First-principles data

We ran MACE-MPA-0 (machine-learned potential) on Ir substituting for In in InGaZnO4 (R3m) (1 in 7) and found that its ΔE<sub>sub</sub> is 3.03 eV. When a neutral vacancy on the S sublattice (next to 1 Cd and 3 Zn) in ordered Cd<sub>0.4</sub>Zn<sub>0.6</sub>S<sub>0.6</sub>Se<sub>0.4</sub> (Cm) (30-site supercell, all Δμ = 0 relative to the elemental phases) is calculated with GAM (remark: doubtful: it includes the strain energy of another functional's geometry), the formation enthalpy is 2.61 eV. We ran DFT-HSE06 on a neutral vacancy on the Ge sublattice in Sc<sub>3</sub>ZnAl<sub>3</sub>Ge<sub>2</sub> (P31m) (calculated in a cell of 27 atoms) and found that its average DOS within approximately ±0.4 eV of the Fermi level is 0.409 states/eV per atom. We ran r2SCAN+SOC on Pt<sub>2</sub>BiSb (P-6m2) and found that its average DOS within approximately ±0.4 eV of the Fermi level is 0.477 states/eV per atom. We ran DFT-r2SCAN on CdCoOS (P4/nmm) (remark: doubtful; without LO-TO splitting) and found that its highest Γ-point phonon frequency is 640 1/cm. We ran DFT-r2SCAN on Mn<sub>2</sub>CoBi<sub>3</sub>S<sub>6</sub> (C2/m) (remark: doubtful) and found that its formation energy from the elements is -0.55 eV per atom. When ordered Ba<sub>0.5</sub>Sr<sub>0.5</sub>GeN<sub>2</sub> (I-4) is calculated with DFT-PBEsol, the compression modulus is 114 GPa. We ran DFT-r2SCAN on Si-site Br (6-fold site) in Fe<sub>3</sub>Al<sub>2</sub>Si<sub>3</sub> (P-1) (1/12 substitution) (remark: doubtful) and found that its calculated energy gap between occupied and unoccupied states is 0.100 eV. When CrFeCo<sub>2</sub>(100) surface (I-4m2) (3.5 Å thick layer) is calculated with DFT-PBEsol, the average DOS within approximately ±0.2 eV of the Fermi level is 1.427 states/eV per atom, the spin polarization near E<sub>F</sub> is 1.42 % and the maximum local spin moment is 3.274 μ_B. When a (100) slab of CuFeSb (~8 Å thick) is calculated with rVV10, the workfunction is 4.63 eV. We ran mBJ on Ag2CdSnTeS2Se (Cm) (remark: doubtful) and found that its directionally averaged hole effective mass (harmonic mean) is 0.433 m0. We ran DFT-PBEsol on ordered ZrRhSb<sub>0.5</sub>As<sub>0.5</sub> (P-4m2) and found that its G<sub>Hill</sub> is 66.24 GPa, its VRH Young's modulus is 174.2 GPa, its mixing enthalpy with respect to F-43m ZrRhSb and F-43m ZrRhAs is 21.55 meV per atom, its Poisson's ratio from the Hill-averaged bulk and shear moduli is 0.315, its longitudinal sound velocity v<sub>l</sub> (polycrystalline) is 5.413 km s⁻¹ and its polycrystalline transverse sound velocity is 2.814 km s⁻¹. We ran DFT-PBEsol on ordered Ge<sub>0.5</sub>Si<sub>0.5</sub>O<sub>2</sub>(010) surface (Pc) (7.1 Å thick layer) and found that its electron affinity (EA) is 5.02 eV. We ran DFT-HSE06 on a (100) film of BaPdInSn2 (about 10 Å thick (on the ordered crystal's own axes), with Ga for the outermost In) and found that its average DOS within approximately ±0.2 eV of the Fermi level is 0.419 states/eV per atom. We ran r2SCAN+D3(BJ) on VSnS4 (P2/c) and found that its unit-cell edge length a is 5.805 Å, its lattice constant b is 7.133 Å and its length of lattice vector c is 5.996 Å. When Ca<sub>2</sub>NiCuSn<sub>4</sub>(010) surface (Amm2) (6.5 Å thick layer) is calculated with DFT-HSE06, the workfunction is 3.77 eV. When YAgOSe(11-20) surface (R-3m) (5.9 Å thick layer) is calculated with DFT-HSE06 (remark: doubtful: the cells may differ in a second way, such as a distortion that only some of them made, so their differences needn't come from the stated change), the valence band maximum below the vacuum level is 5.34 eV. When Cd substituting for Zn in Cu3Zn (I4/mmm) (1 in 9) is calculated with DFT-r2SCAN, the ΔE<sub>sub</sub> is 0.69 eV. When Y-site Zr in YZnNiGe<sub>2</sub> (I-4m2) (1/5 substitution) is calculated with DFT-PBEsol, the ΔE<sub>sub</sub> is 1.06 eV. When a (11-20) slab of ScCuO<sub>2</sub> (~10 Å thick) is calculated with DFT-r2SCAN, the electron affinity (EA) is 1.69 eV. We ran DFT-PBEsol on BaMg<sub>2</sub>AgZn(100) surface (I4mm) (9.1 Å thick layer) and found that its surface energy per unit area is 0.70 J/m². We ran DFT-HSE06 on Zr<sub>2</sub>CoNi (P2<sub>1</sub>/m) and found that its average DOS within approximately ±0.2 eV of the Fermi level is 0.656 states/eV per atom. When a neutral vacancy on the Ga sublattice in GaNbO<sub>4</sub> (I4<sub>1</sub>md) (calculated in a cell of 36 atoms) is calculated with DFT-HSE06, the calculated largest E<sub>g</sub> near the Fermi energy is 1.786 eV, the calculated energy gap between occupied and unoccupied states is 1.786 eV, the total magnetic moment per cell is 3 μ_B and the maximum local spin moment is 0.849 μ_B. We ran DFT-r2SCAN on ordered Ga<sub>0.4</sub>Al<sub>0.6</sub>As<sub>0.4</sub>Sb<sub>0.6</sub>(11-20) surface (R3m) (6.3 Å thick layer) and found that its average nearest-neighbor distance ⟨d<sub>NN</sub>⟩ is 2.547 Å, its height difference between the highest and lowest nuclei in the film is 4.931 Å and its shortest interatomic distance is 2.420 Å. When the (100) surface of Ag8Sn3 (C2/m) (9.1 Å film) is calculated with DFT-r2SCAN, the workfunction is 4.26 eV. When YSc<sub>3</sub>GeBiTe<sub>2</sub> (Pm) is calculated with DFT-r2SCAN, the average DOS within approximately ±0.4 eV of the Fermi level is 0.360 states/eV per atom, the G<sub>Hill</sub> is 41.23 GPa, the VRH Young's modulus is 102.3 GPa, the mixing enthalpy with respect to P2/m Sc<sub>4</sub>GeBiTe<sub>2</sub> and P2/m Y<sub>4</sub>GeBiTe<sub>2</sub> is 16.75 meV per atom, the Poisson's ratio from the Hill-averaged bulk and shear moduli is 0.241 and the longitudinal sound velocity v<sub>l</sub> (polycrystalline) is 4.465 km s⁻¹. We ran PET-OMat-S (machine-learned potential) on the (010) surface of Ni5Si (Cmmm) (15.3 Å film) and found that its surface energy per unit area is 2.37 J/m². When ScPt<sub>5</sub>Zn<sub>4</sub>(110) surface (P4/mmm) (4.1 Å thick layer) is calculated with DFT-r2SCAN, the average DOS within approximately ±0.2 eV of the Fermi level is 0.403 states/eV per atom. When O-site P in LiFeC<sub>2</sub>O<sub>6</sub> (R-3) (1/24 substitution) is calculated with DFT-PBEsol (remark: not the ground state), the total magnetic moment per cell is 17 μ_B and the maximum local spin moment is 3.805 μ_B. We ran PBEsol+DMFT on Cu-site Nb in stannite-type Cu<sub>2</sub>HgSiTe<sub>4</sub> (1/8 substitution) and found that its maximum PM-phase persistent d-shell moment is 0.972 μ_B and its largest instantaneous d-electron local moment is 1.826 μ_B. When CuAsSe<sub>2</sub> (Pnma) is calculated with rVV10, the compression modulus is 40 GPa. When the (11-20) surface of YScCSe (R3m) (3.6 Å film) is calculated with DFT (LDA) (remark: doubtful: it includes the strain energy of another functional's geometry), the surface energy per unit area is 1.31 J/m².